Simulation summary

According to DFT (PBEsol), Ag6Zn (space group C2/m) (remark: without LO-TO splitting) has a highest zone-center phonon of 170 cm⁻¹.
According to hybrid DFT (HSE06), TlIn3Br4 (space group Cmmm) has a calculated band gap of 1.83 eV.
At the DFT (PBEsol) level, Cu2ZnSnSe3Te (space group Cm) (+1.2% biaxial strain in the (001) plane) shows a volume of 24.1 Å³ per atom.
According to evGW@r2SCAN, tetragonal scheelite BiVO4 (space group I41/a) (+1% biaxial strain in the (001) plane) has a calculated band gap of 4.09 eV.
At the PBEsol+DMFT level, Co2FeGa intermetallic (space group P4/mmm) (on the lattice of Co2FeAl) shows a largest lasting moment of a d shell in the paramagnet of 2.489 μB and a largest instantaneous moment of a d shell of 2.714 μB.
At the hybrid DFT (HSE06) level, Cu2ZnICl3 (space group Cm) shows a formation energy of -0.83 eV per atom.
At the DFT (r2SCAN) level, CaGaAlSe2S2 (space group P21) shows a formation energy of -1.33 eV per atom.
At the r2SCAN+D4 level, ZnGa2O4 (space group Imma) shows a volume of 10.2 Å³ per atom.
At the hybrid DFT (HSE06) level, Cd3ZnS2Te2 (space group P3m1) shows a lowest optical phonon at the zone centre (negative if imaginary) of 26.10 cm⁻¹.
According to DFT (r2SCAN), ordered Ga0.25Al0.75 (space group C2/m) (remark: doubtful: two programs disagree under PBEsol) has a lattice constant a of 9.447 Å.
At the DFT (PBEsol) level, Zr3Ni (space group P4/mmm) shows an elastic constant C13 of 95.27 GPa, an elastic constant C33 of 153.4 GPa, an elastic constant C44 of 58.70 GPa, a Drude plasma energy (mean over directions) of 4.285 eV, a Drude plasma energy (in the basal plane) of 4.353 eV and a Drude plasma energy (along c) of 4.147 eV.
At the HSE12 level, MnFeSi8 (manganese iron silicide) (space group Cmmm) (remark: doubtful) shows a volume of 14.3 Å³ per atom.
According to WC, Ba3LaO4 (barium lanthanum oxide) (space group C2/m) (-4.5% biaxial strain in the (001) plane) has a density of states within about 0.2 eV of the Fermi level of 0.207 states/eV per atom, an energy relative to the unstrained cell of 47.09 meV/atom and a mean in-plane stress, positive in tension of -9.087 GPa.
According to hybrid DFT (HSE06), K4SiGeAs4 (space group I222) has a calculated band gap of 1.55 eV.
At the DFT (PBEsol) level, ZrTi2Ni3Si3 (zirconium titanium nickel silicide) (space group P3m1) (on the lattice of ZrTi2Pt3Si3) (remark: without LO-TO splitting) shows a highest zone-center phonon of 275 cm⁻¹.
At the HSE06+D3 level, Al2SeSBr2 (space group P-1) (on the lattice of Al2SeSCl2) shows a mean distance to the nearest neighbour of 2.279 Å and a mean distance from the Br site to its first shell of neighbours of 2.244 Å.
According to DFT (r2SCAN), AlGa4PAs4 (space group R3m) (at 2 GPa) has a lattice constant a of 3.945 Å, a lattice constant c of 48.33 Å, a density of 4.868 g/cm³, a mean distance to the nearest neighbour of 2.404 Å and a mean distance from the Al site to its 4 nearest neighbours of 2.425 Å.
According to PBEsol+SOC, Ag2MnSiS3Se (space group Cm) has a magnetic moment of 0.62 μB per atom.
At the optB86b-vdW level, N4S5 (space group P2_1) (remark: doubtful: it includes the strain energy of another functional's geometry) shows a formation energy of 0.50 eV per atom.
According to rev-vdW-DF2, ZrRh2Zn intermetallic (space group Fm-3m) has a volume of 15.4 Å³ per atom.
According to hybrid DFT (HSE06), Nb2Ir3Pt3 intermetallic (space group Fmmm) has a volume of 15.0 Å³ per atom.
At the DFT (PBEsol) level, TiCoAl (space group I4mm) (remark: without LO-TO splitting) shows a highest zone-center phonon of 353 cm⁻¹.
At the r2SCAN+SOC level, CrCu3 intermetallic (space group Fm-3m) (remark: not the ground state) shows a magnetic moment of 0.97 μB per atom.
At the SCAN+rVV10 level, Pt2Ag (space group I4/mmm) shows a volume of 15.4 Å³ per atom.